[MACE-MPA-0 (machine-learned potential)] orthorhombic Zr6MnAu (#47): energy per atom referenced to the I4/mmm atomic arrangement = -12.01 meV per atom
[PBEsol] orthorhombic Ca4BiTe2Br (#66): energy per atom referenced to the I4/mmm atomic arrangement = 17.15 meV per atom
[PET-MAD-S 1.6 (machine-learned potential)] orthorhombic Au6InSn (#47): energy per atom referenced to the I4/mmm atomic arrangement = 0.678 meV per atom
[HSE12s+SOC] Ta2NbW5 (Cmmm) (remark: doubtful: it includes the strain energy of another functional's geometry): energy per atom referenced to the I4/mmm atomic arrangement = 7.321 meV per atom
[r²SCAN+SOC] monoclinic Sc4BiSe3 (#13) (remark: doubtful: it includes the strain energy of another functional's geometry): energy per atom referenced to the I4/mmm atomic arrangement = -22.95 meV per atom
[LDA] Pt2Ag (Cmmm) (remark: doubtful: it includes the strain energy of another functional's geometry): energy per atom referenced to the I4/mmm atomic arrangement = 25.03 meV per atom
[r2SCAN] orthorhombic Ta3HfO8 (#65): energy per atom referenced to the I4/mmm atomic arrangement = 0.011 meV per atom
[PET-OMat-S (machine-learned potential)] tetragonal Mn3Co4Ge (#123): energy per atom referenced to the I4/mmm atomic arrangement = 23.62 meV per atom
[RPA@r²SCAN] Au2Cu (Cmmm): energy per atom referenced to the I4/mmm atomic arrangement = 19.95 meV per atom
[WC] orthorhombic NiAu2 (#65), Amm2 atomic arrangement (remark: doubtful: it includes the strain energy of another functional's geometry): energy per atom referenced to the I4/mmm atomic arrangement = 38.73 meV per atom
[PET-MAD-S 1.6 (machine-learned potential)] orthorhombic Mg4Pd3Cu (#47): energy per atom referenced to the I4/mmm atomic arrangement = 1.956 meV per atom
[LDA] Au4Sn2BiSb (Cccm) (remark: doubtful: it includes the strain energy of another functional's geometry): energy per atom referenced to the I4/mmm atomic arrangement = -2.378 meV per atom
[HSE06] Ir2Ni (Cmmm) (remark: doubtful: it includes the strain energy of another functional's geometry): energy per atom referenced to the I4/mmm atomic arrangement = -19.41 meV per atom
[rVV10] tetragonal Sn2CdS3 (#139), I4mm atomic arrangement (remark: doubtful: it includes the strain energy of another functional's geometry): energy per atom referenced to the I4/mmm atomic arrangement = 0.072 meV per atom
[HSE06] orthorhombic Sc4CSeS2 (#22) (remark: doubtful: it includes the strain energy of another functional's geometry): energy per atom referenced to the I4/mmm atomic arrangement = 17.78 meV per atom
[WC] MnFe5Ni2 (P42/mmc) (remark: doubtful: it includes the strain energy of another functional's geometry): energy per atom referenced to the I4/mmm atomic arrangement = 9.345 meV per atom
[LDA] orthorhombic PbCdSn2Se4 (#66) (remark: doubtful: it includes the strain energy of another functional's geometry): energy per atom referenced to the I4/mmm atomic arrangement = 7.157 meV per atom
[PET-MAD-S 1.6 (machine-learned potential)] orthorhombic Ti6MnCo (#47): energy per atom referenced to the I4/mmm atomic arrangement = -0.745 meV per atom
[PET-OMat-S (machine-learned potential)] orthorhombic PdAu2 (#63): energy per atom referenced to the I4/mmm atomic arrangement = -11.39 meV per atom
[HISS+SOC] orthorhombic In4SiS3 (#65) (remark: doubtful: it includes the strain energy of another functional's geometry): energy per atom referenced to the I4/mmm atomic arrangement = 39.13 meV per atom
[HSE06] orthorhombic NaAcPb2S4 (#67): energy per atom referenced to the I4/mmm atomic arrangement = 23.75 meV per atom
[MACE-MPA-0 (machine-learned potential)] orthorhombic Sr6ZnAl (#47): energy per atom referenced to the I4/mmm atomic arrangement = 4.108 meV per atom
[MACE-MPA-0 (machine-learned potential)] orthorhombic Au6InGe (#47): energy per atom referenced to the I4/mmm atomic arrangement = 1.461 meV per atom
[RPA@r²SCAN] orthorhombic Nb6MoRu (#65): energy per atom referenced to the I4/mmm atomic arrangement = -0.567 meV per atom